Simulation summary

α-SiO2(0001) (quartz) bearing 9.7 geminal Si-OH groups per nm², ordered monolayer of the silanetriol C7H10O3Si (O-H* + R-Si(OH)3 → O-Si(OH)2R* + H2O, R = benzyl) by rev-vdW-DF2 (remark: not checked against measurements; the silanes aren't cross-linked; a small difference, which magnifies errors; at one density or more, includes a rearrangement of the surface) → reaction energy ΔE_r per molecule inserted into the monolayer (from 3.25 to 4.87 molecules/nm², negative if downhill) -0.6 eV
H_i near the nitrided SiO2/4H-SiC(11-20) interface, 6.8 Å into the 4H-SiC from interface 2, bonded to 1 C at charge +1, bonded to 4 Si at charge -1 by HISS (remark: one site in one model; a metastable level in HSE06; its depth differs with its charge; the same calculation in HSE06 missed its lab check) → ε(0/-1) − E_VBM, 4H-SiC 1.52 eV
the gas-phase protolysis PtF6 + PH3 → Pt(PH2)F5 + HF by PW6B95-D3(BJ)//ωB97X-D3(BJ) (remark: the same calculation in ωB97M-V missed its lab check on transition metals' reaction enthalpies; a species has a lower, rearranged form; strong spin-orbit coupling is left out; a species is a high-lying triplet, not what would really form) → enthalpy change of the reaction at 298 K -228.6 kJ/mol
gas-phase dissociative electron attachment e⁻ + LaCl2(OtBu) → LaCl2⁻ + OtBu by CCSD(T)//ωB97X-D3(BJ) (remark: not checked against measurements) → reaction threshold energy from thermochemistry at 0 K 3.77 eV
La/K co-doped perovskite SrZrO3 (1 La_Sr + 1 K_Sr per 8 f.u.), lowest arrangement found, stress-free, space group Pm, pseudocubic axes a ≤ b ≤ c by DFT-LDA (remark: not checked against measurements) → a 4.052 Å, lattice constant b 4.054 Å, lattice parameter c 4.066 Å, formula-unit volume 66.78 Å^3, average inter-octahedral bond angle at the shared anions 154.7 °, maximum deviation of the cell angles from 90° 0.6 °
bare RuO2(110), ordered monolayer of the amine C4H11N (R-NH2 → RNH2*, R = butyl), 3.4 molecules per nm², 2 per cell by BEEF-vdW on rev-vdW-DF2 geometries (remark: not checked against measurements; r2SCAN+rVV10's magnetism here may be an artefact; without spin, though the layer may be magnetic) → SAM formation energy per molecule vs the unfunctionalized surface and gas-phase precursor (negative if exothermic) -1.69 eV
gaseous MoCl5(thf), name: pentachloro(tetrahydrofuran)molybdenum by G0W0@ωB97X-D3(BJ)//ωB97X-D3(BJ) (remark: not checked against measurements) → binding energy of occupied level 7, counted from the highest, with levels of like energy grouped 11.3 eV, binding energy of occupied level 8, counted from the highest, with levels of like energy grouped 11.3 eV, binding energy of occupied level 9, counted from the highest, with levels of like energy grouped 11.6 eV, binding energy of occupied level 10, counted from the highest, with levels of like energy grouped 12.3 eV, binding energy of occupied level 11, counted from the highest, with levels of like energy grouped 12.7 eV, binding energy of occupied level 12, counted from the highest, with levels of like energy grouped 12.9 eV
cubic NiSi2 in Fm-3m, No. 225, Co diffusion via vacancies, starting from Co on Si's site and a vacancy of Si, whose lowest pair has Co moved to Ni's site by PBEsol on r²SCAN geometries (remark: the same calculation in r2SCAN missed its lab check; an upper bound) → activation energy of diffusion at a fixed vacancy concentration 1.68 eV
thermal ALD of NiSi on Ni/Si-terminated NiSi(010) (axes b < a < c) from Ni(iPr-amd)2, then SiHCl3, then H2, doses: 10 Pa for 2 s then 100 Pa for 10 s then 100 Pa for 10 s, with 5 s purges, iPr-amd: N,N'-diisopropylacetamidinate by a mean-field microkinetic model on RPBE//rev-vdW-DF2 (worse than guessing on published processes) (remark: this model missed its lab check; may include a sideways shift of the top layer, which this method favours; growth from the precursor alone may be false; the precursor already loosens a ligand as it lands; the model has no sink for the precursor's carbon, so any that stays limits growth; some by-products' volatility is assumed; saturation is unsure, as dense layers rebuild the surface; no growth of NiSi; that may be false, as this functional puts deposition too far uphill) → net growth per cycle of nickel at a deposition temperature of 100 °C 0.00 atoms/nm², net growth per cycle of silicon at a deposition temperature of 100 °C 0.00 atoms/nm², net growth per cycle of nickel at a deposition temperature of 200 °C 0.00 atoms/nm², net growth per cycle of silicon at a deposition temperature of 200 °C 0.00 atoms/nm², net growth per cycle of nickel at a deposition temperature of 300 °C 0.00 atoms/nm², net growth per cycle of silicon at a deposition temperature of 300 °C 0.00 atoms/nm²
zinc blende ZnO with Y on 4.17% of the cation sites and compensating vacancies on 2.08% of the cation sites, stress-free, one quasi-random Zn45Y2O48 cell by DFT (PBEsol) (remark: not checked against measurements) → energy difference from the wurtzite phase, E − E_wurtzite 18.6 meV per formula unit
the reaction H2* → 2 H* on Rh(211) precovered with 2.2 (MeCp) per nm², 1.78 nm² cell by optB88-vdW//rev-vdW-DF2 (remark: the same calculation in rev-vdW-DF2 missed its lab check on clean surfaces' barriers; no saddle, as the path falls straight to the products) → height of the proposed path's energy maximum above the individually adsorbed products 0.62 eV
C on O's site with added H near the interface of amorphous SiO2 on amorphous InGaZnO4, 2.5 Å into the amorphous InGaZnO4 from interface 2 by r2SCAN meta-GGA (remark: one site in one model; the passivant doesn't stay bonded at the defect; this method missed its lab check) → relaxed O-H bond length, charge +7 1.021 Å, harmonic O-H stretching-mode wavenumber (q = +7) 2652 cm^-1, harmonic O–²H stretching frequency, charge state +7 1931 cm^-1, anharmonic O-D stretching frequency, charge state +7 1606 cm^-1
cubic BAs in F-43m, No. 216, Be interstitial at the As-core 30° Shockley partial dislocation, Burgers vector 1/6⟨112⟩, line along ⟨110⟩, glide plane (111), core structure: glide set, with its core atoms paired along the line, one defect per 13.5 Å of line by HSE06 on r²SCAN geometries (remark: the same calculation in r2SCAN missed its lab check in Si) → dislocation binding energy with the Fermi level at the middle of the band gap, positive if attractive, defect charge +2 in the bulk and 0 at the dislocation core 2.20 eV, segregation energy to the dislocation for charge state 0, sign chosen so that positive means attraction 3.25 eV
tetragonal Ti2CN in I4_1/amd, No. 141, O bound to the Ti vacancy, O next to 5 Ti, host C displaced off the lattice sites by r2SCAN meta-GGA → closest O-Ti contact 2.11 Å, distance from O to the nearest ideal C lattice site (vacant) 0.10 Å, d(O–nearest vacant Ti site) 2.2 Å
gaseous RhCp(PH3), name: (cyclopentadienyl)(phosphine)rhodium by CCSD(T)//ωB97X-D3(BJ) (remark: not checked against measurements; a ground state's spin is unsure) → vertical IP 6.40 eV, adiabatic ionisation energy 6.11 eV, EA_v 0.76 eV, adiabatic electron affinity EA_ad 1.06 eV
amorphous oxide of In and Zn in the atomic ratio 1:5, Zn atom (bonded to 4 O; 2.72 Å from the defect) at interstitial H (charge -1; as a hydroxyl; nearest metals Zn at 2.4 Å, Zn at 2.4 Å, Zn at 2.4 Å, Zn at 2.6 Å and Zn at 2.7 Å) by r2SCAN meta-GGA (remark: not checked against measurements; a learned potential made the glass; metals trap two of the electrons, and in HSE06 such forms are almost never as stable as charge +1; includes a lasting rearrangement of the glass; without the cell's charged background, about 0.2 eV higher per unit of positive charge; with the core hole its sign may differ) → initial-state zinc 1s core-electron binding energy minus its mean value in the film without defects 0.44 eV, initial-state ΔBE(Zn 1s) vs. the same atom without the defect 0.39 eV
otherwise clean Ge(001) surface in its 2×1 reconstruction under −3.0% in-plane strain, reaction BH2* → BH* + H* (decomposition of an adsorbed fragment; the group's H moves to a surface Ge atom that is two bonds from its site, and its B atom bonds to a surface Ge atom that is bonded to its site) at the two atoms of one dimer (Ge-BH2 and Ge-H), 2.41 nm² cell by HSE06-D3(BJ)//r²SCAN+rVV10 (remark: not checked against measurements; the surface rearranged as it relaxed) → E_rxn to the product, at the best site located -0.18 eV
inward diffusion of C at the Si/Ti-terminated Ti5Si3(0001) surface, 2.1 C atoms/nm², from its most stable site up to 2.15 Å deep to that 2.15 to 4.3 Å deep by rev-vdW-DF2 (remark: not checked against measurements) → E_a (overall, without ZPE) 3.60 eV, ΔE_ZPE (transition state minus initial state) -0.03 eV, pre-exponential factor k_0 of the rate coefficient at 300 °C 8.5e+12 s⁻¹
adsorbate-free GaAs(110), reaction H2S → SH* + H* (dissociative adsorption), 1.35 nm² cell by r²SCAN+rVV10 → ZPE correction to the activation barrier, relative to the adsorbed state -0.09 eV, ZPE(TS) − ZPE(separated reactants) -0.02 eV, change in zero-point energy on adsorption, before reaction 0.07 eV, difference in zero-point energy between the product and the separated reactants (product minus reactants) 0.05 eV
wurtzite AlN, Os substituting for Al, charge +2, spin 1/2, about Cs symmetry, nucleus: Os with 4 N at 1.87 to 2.01 Å, part of the defect and with the most spin by PBEsol on HSE06 geometries → site spin magnetisation (Voronoi-cell integration) 0.579 electrons
bare anatase TiO2(101), surface Ti atom (bonded to 3 O, and to N of the adsorbate; 0.9 Å above the adsorbate-free surface's top heavy atom) beside the adsorbed product of the step Hf(NMe2)3* → Hf(NMe2)2* + NMe2* (earlier: Hf(NMe2)4 dissociates at its bond to NMe2), coverage 0.86 per nm² by r²SCAN on r²SCAN+rVV10 geometries (remark: the product may have lower forms; less sure, as electrons probably drifted into a level that the hole pulls down) → final-state Bader charge of Ti, including the core-hole charge 1.91 e
second transition state in the aqueous cleavage of the Zn-O bond of Zn(OH)(H2O)2-OZn(OH)(H2O)2 (a cluster model of an oxide of In, Ga, Zn or Sn, such as IGZO or ITO) by NH2OH (by its O), 3 further explicit waters, etchant at 1 mol/L, a path on which the metal first binds the new group; at this point: Zn-O breaks by B3LYP-D4/C-PCM → Zn(central)–O(leaving) bond length 2.904 Å, magnitude of the imaginary vibrational frequency 83 cm^-1
near-interface Si dangling bond backed by three Si, SiO2 on Si(001), 0.7 Å into the Si from interface 2, total charge +1, reaction: Si-H → bare Si + H on a nearby anion by HSE06 + transition-state theory with a kT/h prefactor (remark: one path at one site in one model; this method missed its lab check) → log10(k_reverse [s⁻¹]) at 125 °C, incl. ZPE 10.1, log10(k_reverse [s⁻¹]) at 400 °C, incl. ZPE 11.5
an extra B atom in amorphous Ta75Si25, relaxed from the largest voids, mean over sites by r2SCAN meta-GGA (remark: a learned potential made the glass) → Q_B(B), relaxed site -1.72 e, Bader volume of B at its equilibrium site 11.8 Å^3, magnetic moment of B at rest 0 Bohr magnetons, shortest interatomic distance from B after relaxation 2.13 Å
bare GaN (10-10) slab subjected to +1.5% in-plane strain, reaction NH3(g) → NH2* + H* (dissociative adsorption; NH2 goes to the Ga atom and H to the N atom) at two bonded surface atoms (bare Ga and bare N), 1.35 nm² cell by ωB97M-V//r²SCAN+rVV10 (remark: r2SCAN+rVV10 missed its lab check on barriers) → activation energy from the adsorbed state 0.89 eV, E_TS − E(separated reactants) -0.68 eV, reverse barrier 1.32 eV
reaction Ir(CH2CHCHCH2)(Cp)* → Ir(CH2CHCCH2)(Cp)* + H* on Ir(111) precovered with 5.6 NH per nm², 1.61 nm² cell by optB88-vdW//rev-vdW-DF2 (remark: the same calculation in rev-vdW-DF2 missed its lab check on clean surfaces' barriers; the layer rearranges into a lower form than its reference; the layer has a lower arrangement that the search missed; counts from the reactant's rearranged layer; the top may be too high, as its layer is in a higher form than the reactant's; the search may have missed a lower arrangement of the layer) → reaction barrier measured from the adsorbed reactant 1.22 eV
restructured a-Si3N4 with NH2 and NH, one impact of a neutral 35 eV Ar atom, incident along the normal, aimed at a point 0.1 Å from the highest Si atom, on a line that passes 0.60 Å from H 0.7 Å above the top and 0.66 Å from N at the top, slab at 0 K, depths below the host's highest atom, negative above it by r²SCAN molecular dynamics (remark: the total energy wasn't well conserved; one trajectory, not a mean; a learned potential made the glass) → E_k(slab) after 241.1 fs 11.54 eV, E_k(slab) after 281.2 fs 10.63 eV
gaseous CF3C≡CF, name: tetrafluoropropyne by binary-encounter-Bethe (BEB) theory on G0W0 levels//ωB97X-D3(BJ) (remark: not checked against measurements) → total electron impact ionisation cross-section at 15 eV 0.392 Å², total electron impact ionisation cross-section at 20 eV 1.53 Å², total electron impact ionisation cross-section at 30 eV 4.28 Å², total electron impact ionisation cross-section at 50 eV 7.40 Å², total electron impact ionisation cross-section at 70 eV 8.70 Å², total electron impact ionisation cross-section at 100 eV 9.25 Å²
cubic Ni3Si in Pm-3m, No. 221, Cl bound to the Si vacancy, Cl next to 12 Ni by RPBE on rescaled r²SCAN geometries (remark: not checked against measurements; the small cell strains the interstitial, raising its energy) → binding energy of interstitial chlorine to the vacancy excluding ZPE (positive for attraction) 4.96 eV, energy released when the vacancy captures an interstitial Cl atom (positive if exothermic, with r²SCAN zero-point correction) 4.99 eV
the Σ9 (221)[1-10] symmetric tilt grain boundary in fcc Al, pulled along its normal at 0 K with the lateral lattice held, 80-site bicrystal 5.6 Å across at its narrowest with boundaries 14 Å apart, 450 eV cutoff by RPBE (remark: not checked against measurements; a rearranged structure's, as its atoms slid first; usually a few % past an instability) → ideal tensile strength (maximum normal stress) 7.9 GPa
tetragonal WSi2 in I4/mmm, No. 139, Sb diffusion via vacancies, on Si's site, paired with a vacancy of Si by optB86b-vdW on r²SCAN geometries (remark: not checked against measurements; may not be converged with the cell's size) → vacancy–solute binding energy, positive for attraction 1.01 eV
cubic ordered Mg0.125Zn0.875Se in F-43m, No. 216, Ag in an interstitial position, an ordered alloy, with the pure elements as reservoirs by rev-vdW-DF2 with HSE06 band edges (remark: a lower state may be missing; not checked against measurements) → defect formation energy E^f for a mid-gap Fermi level 1.52 eV, most stable charge state with the Fermi level at midgap 1 e